Relaxed structures from a DFT study of interstitial F at the perfect screw dislocation in GaAs (F-43m)

They can include metastable forms and reference structures, such as a clean host or a free molecule. Learned potentials proposed many of the starting structures, and made any amorphous part.

The defect in the dipole's cell (As288FGa288, charge +1), relaxed in r2SCAN:
577
Lattice="21.2493 -19.6576 2.0034 20.655 19.6576 -2.0062 0 0 16.0337" pbc="T T T"
Ga 30.105 10.232 -0.974
As 27.775 9.464 -0.758
Ga 13.839 6.882 -0.672
As 13.847 9.337 -0.736
As 25.464 6.184 -0.569
Ga 16.159 10.176 -0.589
Ga 23.123 10.264 -0.567
Ga 25.43 13.558 -0.592
As 18.508 6.125 -0.504
Ga 20.817 6.968 -0.489
As 20.809 9.423 -0.527
As 16.16 12.633 -0.548
As 23.114 12.72 -0.503
Ga 18.469 13.478 -0.465
Ga 18.534 3.673 -0.365
As 18.444 15.932 -0.317
Ga 20.744 16.786 -0.292
Ga 40.735 0.404 0.027
As 20.664 19.235 -0.028
Ga 5.789 0.48 0.112
Ga 30.006 0.554 0.32
As 25.666 -3.664 0.373
Ga 14.117 -2.956 0.377
As 5.687 2.919 0.386
Ga 35.986 3.61 0.431
Ga 27.916 -2.742 0.623
As 33.676 2.736 0.603
Ga 8.003 3.688 0.622
As 11.85 -3.885 0.69
As 8.009 6.154 0.738
Ga 11.809 -6.299 0.77
As 30.443 -7.017 0.921
Ga 31.287 6.955 0.901
Ga 30.425 -9.48 0.966
As 10.349 9.369 1.014
As 31.291 9.411 0.98
As 9.458 -6.971 1.118
Ga 10.334 6.911 1.078
Ga 32.754 -6.185 1.238
As 28.941 6.251 1.211
Ga 12.678 10.151 1.23
As 12.724 2.782 1.329
Ga 28.953 3.83 1.283
Ga 26.615 10.28 1.29
As 32.812 -3.7 1.412
As 15.016 6.089 1.378
Ga 24.299 7.002 1.443
As 17.325 9.378 1.432
As 24.295 9.456 1.419
As 26.615 12.741 1.363
Ga 15 13.442 1.45
Ga 7.039 -2.769 1.527
Ga 15.026 3.631 1.519
As 21.987 6.16 1.522
Ga 17.33 6.922 1.477
Ga 19.637 10.219 1.479
As 19.627 12.674 1.534
Ga 21.936 13.518 1.526
As 4.738 -3.64 1.586
Ga 35.116 -2.918 1.638
As 26.662 2.908 1.563
As 10.708 -0.571 1.655
As 19.705 2.854 1.674
Ga 22.004 3.706 1.658
As 21.9 15.969 1.686
As 34.904 -0.477 1.913
Ga 12.941 0.366 1.913
Ga 26.597 0.443 1.868
As 17.495 -0.452 2.017
As 24.331 -0.394 1.964
Ga 2.286 0.439 2.005
Ga 19.785 0.407 1.959
Ga 37.229 0.383 2.011
As 6.955 -0.335 2.096
As 20.009 -16.805 2.292
Ga 22.312 -15.953 2.308
As 22.179 -3.693 2.278
Ga 17.561 -2.903 2.266
Ga 24.469 -2.832 2.316
As 22.283 -13.499 2.444
As 19.917 -6.99 2.438
Ga 22.224 -6.146 2.444
As 15.263 -3.753 2.398
As 37.174 2.82 2.388
Ga 4.534 3.728 2.408
Ga 17.626 -12.744 2.49
Ga 24.595 -12.666 2.519
As 17.617 -10.286 2.541
As 24.591 -10.207 2.548
Ga 19.93 -9.446 2.491
Ga 15.276 -6.206 2.535
As 15.309 -13.584 2.589
As 26.908 -6.914 2.612
As 29.296 -3.654 2.646
Ga 10.607 -2.916 2.608
Ga 26.905 -9.374 2.684
As 9.175 3.009 2.724
Ga 32.479 3.639 2.74
Ga 12.965 -9.478 2.757
As 12.967 -7.029 2.771
Ga 29.239 -6.13 2.826
As 32.476 6.102 2.832
Ga 30.023 0.606 2.92
Ga 30.111 10.248 3.036
Ga 9.074 0.604 3.067
As 11.526 6.095 3.149
As 33.94 -7.055 3.236
Ga 8.288 -6.101 3.187
As 30.128 3.011 3.246
Ga 11.525 3.628 3.236
Ga 13.844 6.907 3.345
Ga 27.779 7.012 3.269
As 13.838 9.368 3.286
As 27.782 9.466 3.266
As 8.312 -3.631 3.361
Ga 31.593 -2.907 3.408
As 25.464 6.19 3.438
Ga 16.158 10.185 3.424
Ga 23.119 10.258 3.439
Ga 25.427 13.55 3.408
Ga 25.481 3.738 3.549
As 18.5 6.114 3.503
Ga 20.811 6.961 3.516
As 20.806 9.416 3.48
As 16.152 12.641 3.468
As 23.113 12.712 3.501
Ga 18.462 13.484 3.549
As 36.262 -3.762 3.615
As 16.212 2.81 3.581
Ga 18.521 3.659 3.643
Ga 38.552 -2.901 3.718
Ga 3.545 -2.833 3.65
As 23.178 2.894 3.677
As 18.439 15.939 3.708
Ga 20.737 16.793 3.729
As 27.899 -0.341 3.852
Ga 23.225 0.447 3.95
As 38.462 -0.451 3.954
As 3.386 -0.394 3.993
As 20.951 -0.42 3.984
Ga 16.254 0.372 3.959
Ga 40.755 0.406 4.005
As 20.639 19.241 3.999
As 13.929 -0.484 4.064
Ga 5.653 0.438 4.077
Ga 33.912 0.374 4.062
As 23.481 -16.771 4.288
Ga 18.831 -15.995 4.329
As 18.725 -3.727 4.285
Ga 21.019 -2.868 4.251
As 31.674 -0.561 4.324
Ga 18.755 -6.18 4.436
As 25.684 -3.641 4.372
Ga 14.07 -2.928 4.382
As 5.709 2.906 4.396
As 18.802 -13.54 4.473
As 25.761 -13.476 4.529
Ga 21.114 -12.698 4.457
As 21.103 -10.241 4.497
Ga 23.416 -9.402 4.534
As 16.449 -7.023 4.525
As 23.405 -6.943 4.472
Ga 27.986 -2.77 4.453
Ga 35.99 3.637 4.455
Ga 14.146 -12.762 4.639
Ga 16.455 -9.477 4.562
Ga 25.716 -6.1 4.564
As 33.684 2.788 4.64
Ga 28.075 -12.662 4.702
As 14.144 -10.311 4.71
As 28.076 -10.208 4.711
As 11.739 -3.664 4.675
Ga 7.997 3.828 4.682
Ga 11.757 -6.149 4.771
As 7.988 6.251 4.76
As 30.42 -6.984 4.879
Ga 31.283 6.941 4.902
Ga 30.404 -9.442 4.952
As 10.341 9.405 5.008
As 31.287 9.401 4.982
As 9.449 -6.947 5.135
Ga 10.334 6.946 5.078
Ga 32.772 -6.306 5.223
As 28.961 6.167 5.231
As 32.819 -3.891 5.318
Ga 28.952 3.705 5.34
Ga 12.668 10.177 5.267
Ga 26.603 10.291 5.295
As 12.719 2.731 5.372
As 15.013 6.069 5.386
Ga 24.29 7.003 5.447
As 17.326 9.373 5.439
As 24.29 9.455 5.426
As 26.6 12.742 5.375
Ga 7.06 -2.811 5.501
Ga 15.026 3.605 5.537
As 21.981 6.162 5.527
Ga 17.327 6.914 5.486
Ga 19.639 10.217 5.486
As 19.633 12.674 5.539
Ga 14.985 13.445 5.469
Ga 21.944 13.52 5.532
As 4.746 -3.655 5.586
Ga 35.088 -2.953 5.616
As 26.635 2.932 5.569
Ga 9.039 0.552 5.672
As 19.701 2.854 5.677
Ga 22.002 3.71 5.656
As 21.917 15.975 5.69
Ga 26.725 0.494 5.826
As 35.145 -0.503 5.942
Ga 19.764 0.406 5.93
As 17.487 -0.461 5.961
As 6.831 -0.39 6.026
As 24.425 -0.374 5.965
Ga 37.388 0.38 6.024
Ga 12.847 0.325 6.13
Ga 2.279 0.439 6.052
As 20.01 -16.806 6.297
Ga 22.312 -15.959 6.311
As 22.194 -3.681 6.286
Ga 17.544 -2.908 6.257
Ga 24.491 -2.816 6.312
As 15.251 -3.763 6.377
As 37.199 2.814 6.388
Ga 4.531 3.728 6.39
As 22.287 -13.504 6.451
Ga 17.631 -12.733 6.502
Ga 24.597 -12.666 6.527
Ga 19.934 -9.438 6.502
As 19.921 -6.982 6.451
Ga 15.273 -6.216 6.53
Ga 22.228 -6.137 6.45
As 15.317 -13.565 6.61
As 17.622 -10.277 6.554
As 24.587 -10.21 6.554
As 26.896 -6.931 6.604
As 29.231 -3.657 6.557
Ga 12.96 -9.483 6.73
Ga 26.904 -9.391 6.683
As 12.957 -7.029 6.717
As 9.17 2.866 6.656
Ga 29.214 -6.116 6.794
Ga 10.607 -3.018 6.823
Ga 32.439 3.648 6.778
As 32.461 6.11 6.847
As 31.655 -0.592 6.908
Ga 30.106 10.235 7.042
As 10.694 -0.593 7.082
As 11.508 6.099 7.146
Ga 8.267 -6.108 7.208
Ga 31.562 -3.014 7.189
Ga 11.478 3.635 7.208
Ga 27.771 7.026 7.243
As 33.916 -7.027 7.292
As 30.125 2.884 7.323
Ga 13.839 6.885 7.347
As 13.844 9.341 7.284
As 27.775 9.47 7.258
As 8.27 -3.651 7.401
As 25.459 6.2 7.44
Ga 16.158 10.177 7.429
Ga 23.125 10.262 7.449
Ga 25.432 13.558 7.425
As 18.51 6.124 7.514
Ga 20.819 6.967 7.527
As 20.811 9.422 7.491
As 16.155 12.632 7.471
As 23.116 12.718 7.514
As 36.217 -3.76 7.63
As 16.239 2.816 7.599
Ga 25.464 3.753 7.569
Ga 18.465 13.476 7.554
Ga 38.518 -2.905 7.735
Ga 3.565 -2.825 7.653
As 23.165 2.897 7.678
Ga 18.536 3.673 7.651
As 18.441 15.93 7.704
Ga 20.742 16.785 7.728
As 27.772 -0.365 7.925
Ga 33.81 0.335 7.863
Ga 23.202 0.449 7.911
As 38.452 -0.459 8.026
As 3.487 -0.381 8.006
As 20.913 -0.415 7.972
Ga 16.422 0.38 7.964
Ga 40.735 0.404 8.046
As 20.663 19.234 7.99
As 14.183 -0.507 8.053
Ga 5.79 0.482 8.13
Ga 20.994 -2.863 8.239
As 23.475 -16.767 8.301
Ga 18.842 -15.987 8.338
As 18.703 -3.722 8.285
Ga 29.986 0.57 8.275
Ga 18.745 -6.176 8.443
As 25.676 -3.652 8.373
Ga 14.117 -2.956 8.394
Ga 27.981 -2.79 8.402
As 5.689 2.922 8.403
Ga 35.984 3.611 8.446
As 18.809 -13.536 8.48
As 25.763 -13.473 8.54
Ga 21.119 -12.697 8.463
As 21.105 -10.242 8.504
Ga 23.417 -9.405 8.542
As 16.436 -7.016 8.535
As 23.402 -6.948 8.478
Ga 16.445 -9.472 8.572
Ga 25.709 -6.107 8.556
As 33.674 2.738 8.616
Ga 8.004 3.693 8.638
Ga 14.133 -12.745 8.652
Ga 28.071 -12.637 8.745
As 14.124 -10.283 8.719
As 28.076 -10.185 8.732
As 11.85 -3.884 8.707
Ga 11.81 -6.298 8.787
As 8.009 6.16 8.753
As 30.402 -6.948 8.87
Ga 31.288 6.961 8.917
Ga 30.407 -9.416 8.957
As 10.336 9.402 9.009
As 31.292 9.416 8.996
As 9.459 -6.969 9.135
Ga 10.328 6.936 9.087
Ga 32.71 -6.148 9.236
As 28.941 6.264 9.227
Ga 12.667 10.172 9.24
As 32.689 -3.662 9.344
As 12.726 2.782 9.347
Ga 28.951 3.846 9.297
Ga 26.616 10.281 9.308
As 15.018 6.089 9.395
As 17.326 9.378 9.449
As 24.296 9.457 9.437
As 26.617 12.741 9.381
Ga 7.042 -2.768 9.544
Ga 15.028 3.631 9.536
As 21.989 6.16 9.539
Ga 17.332 6.922 9.494
Ga 24.3 7.003 9.461
Ga 19.638 10.218 9.496
As 19.627 12.672 9.55
Ga 14.984 13.449 9.461
Ga 21.937 13.515 9.543
As 4.742 -3.64 9.604
Ga 35.028 -2.924 9.621
As 26.645 2.959 9.56
As 10.709 -0.57 9.673
As 19.706 2.854 9.692
Ga 22.006 3.707 9.671
As 21.902 15.967 9.702
Ga 26.556 0.516 9.83
As 34.887 -0.479 9.929
Ga 12.943 0.366 9.931
As 17.496 -0.453 10.034
As 24.316 -0.381 9.964
Ga 2.286 0.439 10.023
Ga 19.784 0.407 9.973
Ga 37.218 0.377 10.028
As 6.957 -0.334 10.113
As 20.009 -16.805 10.31
Ga 22.312 -15.953 10.325
As 22.153 -3.693 10.277
Ga 17.562 -2.903 10.284
Ga 24.43 -2.826 10.281
As 15.265 -3.753 10.416
As 37.169 2.816 10.404
Ga 4.535 3.729 10.424
As 22.283 -13.499 10.461
Ga 17.626 -12.744 10.507
Ga 24.594 -12.665 10.535
Ga 19.93 -9.446 10.507
As 19.916 -6.99 10.455
Ga 22.223 -6.146 10.455
As 29.271 -3.618 10.506
As 15.309 -13.583 10.605
As 17.617 -10.286 10.558
As 24.589 -10.205 10.563
As 26.898 -6.912 10.606
Ga 15.278 -6.206 10.553
Ga 10.61 -2.916 10.627
Ga 26.902 -9.372 10.695
As 9.175 3.011 10.739
Ga 12.966 -9.475 10.774
As 12.968 -7.027 10.788
Ga 29.209 -6.086 10.792
Ga 32.477 3.644 10.753
As 32.477 6.106 10.848
Ga 30.044 0.618 10.874
Ga 9.075 0.605 11.083
Ga 30.112 10.249 11.054
As 33.918 -7.031 11.235
Ga 8.289 -6.1 11.204
Ga 11.524 3.635 11.248
As 11.524 6.104 11.155
As 30.126 3.016 11.254
Ga 27.781 7.013 11.29
As 13.834 9.376 11.292
As 27.783 9.467 11.286
As 8.314 -3.63 11.379
Ga 31.541 -2.884 11.399
Ga 13.842 6.913 11.357
Ga 16.155 10.189 11.436
Ga 25.427 13.549 11.425
As 18.502 6.114 11.521
As 25.465 6.196 11.461
Ga 20.813 6.96 11.534
As 20.808 9.414 11.497
Ga 23.121 10.255 11.458
As 16.147 12.646 11.476
As 23.113 12.709 11.519
As 36.22 -3.754 11.603
As 16.215 2.81 11.599
Ga 25.48 3.744 11.572
Ga 18.46 13.485 11.561
Ga 38.524 -2.903 11.725
Ga 3.547 -2.834 11.667
As 23.179 2.898 11.695
Ga 18.524 3.659 11.661
As 18.431 15.94 11.711
Ga 20.732 16.792 11.739
As 27.855 -0.209 11.798
Ga 27.743 -2.611 11.997
As 38.455 -0.452 11.969
As 3.387 -0.395 12.009
As 20.949 -0.42 12.002
Ga 16.258 0.371 11.978
Ga 40.75 0.404 12.021
Ga 23.219 0.453 11.955
As 20.637 19.24 12.013
As 13.932 -0.484 12.082
Ga 5.654 0.437 12.093
Ga 33.891 0.372 12.075
As 23.482 -16.77 12.305
Ga 18.827 -15.998 12.345
As 18.729 -3.726 12.304
Ga 21.023 -2.867 12.268
As 31.647 -0.559 12.34
As 25.6 -3.647 12.357
Ga 14.074 -2.928 12.401
As 5.71 2.906 12.412
As 18.8 -13.542 12.49
As 25.762 -13.474 12.546
Ga 21.113 -12.699 12.474
As 21.102 -10.241 12.514
As 16.451 -7.022 12.543
As 23.407 -6.942 12.49
Ga 18.758 -6.18 12.454
Ga 35.985 3.635 12.471
Ga 16.456 -9.476 12.579
Ga 23.416 -9.403 12.55
Ga 25.723 -6.112 12.562
Ga 14.147 -12.761 12.656
Ga 28.076 -12.659 12.719
As 14.145 -10.31 12.727
As 28.075 -10.202 12.724
As 11.742 -3.664 12.693
As 33.677 2.787 12.655
Ga 7.997 3.829 12.698
Ga 11.758 -6.148 12.788
As 7.988 6.252 12.776
As 30.416 -6.95 12.868
Ga 31.283 6.939 12.92
Ga 30.399 -9.422 12.958
As 10.342 9.408 13.015
As 31.287 9.399 12.999
Ga 10.335 6.947 13.088
As 9.45 -6.946 13.152
Ga 32.774 -6.293 13.241
As 32.789 -3.875 13.318
As 28.962 6.16 13.25
Ga 12.67 10.174 13.28
Ga 26.603 10.29 13.314
As 12.719 2.731 13.384
Ga 28.961 3.694 13.361
As 15.012 6.071 13.398
As 24.29 9.452 13.447
As 26.599 12.741 13.393
Ga 7.06 -2.812 13.518
As 21.983 6.161 13.547
Ga 17.326 6.916 13.501
Ga 24.293 6.998 13.473
As 17.324 9.375 13.452
Ga 19.638 10.218 13.502
Ga 14.994 13.45 13.483
Ga 21.943 13.52 13.547
As 4.747 -3.656 13.603
F 29.004 -3.032 13.587
Ga 35.076 -2.946 13.619
As 26.64 2.929 13.594
Ga 15.025 3.606 13.551
As 19.631 12.675 13.552
Ga 9.039 0.552 13.688
As 19.704 2.854 13.697
Ga 22.005 3.709 13.678
As 21.913 15.975 13.702
Ga 26.708 0.49 13.85
As 17.492 -0.461 13.981
As 35.137 -0.499 13.952
As 6.831 -0.391 14.043
As 24.415 -0.365 13.983
Ga 19.77 0.405 13.952
Ga 37.384 0.38 14.038
Ga 12.847 0.325 14.146
Ga 2.278 0.438 14.068
As 20.007 -16.808 14.313
Ga 22.31 -15.961 14.327
As 22.201 -3.681 14.309
Ga 17.552 -2.908 14.279
Ga 24.49 -2.795 14.341
As 15.256 -3.763 14.396
As 37.196 2.814 14.404
Ga 4.53 3.724 14.406
As 22.285 -13.506 14.467
Ga 17.63 -12.733 14.519
Ga 24.596 -12.669 14.544
Ga 19.936 -9.438 14.519
As 19.926 -6.981 14.469
Ga 15.274 -6.216 14.547
Ga 22.236 -6.138 14.472
As 15.316 -13.567 14.626
As 17.623 -10.277 14.572
As 24.584 -10.213 14.572
As 26.892 -6.936 14.629
Ga 12.96 -9.483 14.747
Ga 26.901 -9.402 14.7
As 12.958 -7.029 14.735
As 9.169 2.865 14.671
Ga 10.607 -3.018 14.84
Ga 32.437 3.641 14.797
Ga 29.251 -6.3 14.879
As 31.65 -0.599 14.946
As 32.46 6.104 14.864
As 10.693 -0.593 15.097
Ga 8.267 -6.108 15.225
As 29.482 -3.868 15.236
Ga 11.478 3.634 15.222
As 11.508 6.096 15.159
As 33.926 -7.029 15.301
Ga 31.791 -3.003 15.339
As 30.127 2.86 15.345
Ga 27.772 7.019 15.262
As 8.27 -3.652 15.419
As 36.223 -3.754 15.635
As 16.237 2.816 15.615
Ga 25.476 3.732 15.608
Ga 38.524 -2.904 15.743
Ga 3.562 -2.826 15.668
As 23.17 2.895 15.702
As 27.797 -0.381 15.945
Ga 33.814 0.335 15.882
Ga 23.211 0.448 15.949
As 38.453 -0.458 16.039
As 3.486 -0.383 16.022
As 20.922 -0.417 15.996
Ga 16.421 0.38 15.981
As 14.183 -0.507 16.069
As 23.473 -16.769 16.317
As 18.715 -3.721 16.307
Ga 21.012 -2.864 16.273
Ga 18.84 -15.988 16.354
As 18.809 -13.536 16.497
Ga 21.119 -12.697 16.48
As 21.106 -10.242 16.522
As 23.408 -6.949 16.501
Ga 18.747 -6.176 16.461
As 25.762 -13.477 16.558
Ga 16.445 -9.472 16.589
Ga 23.418 -9.406 16.563
As 16.437 -7.016 16.552
Ga 25.722 -6.123 16.599
Ga 14.131 -12.748 16.669
As 14.124 -10.285 16.736
Ga 28.069 -12.644 16.764
As 28.077 -10.192 16.754
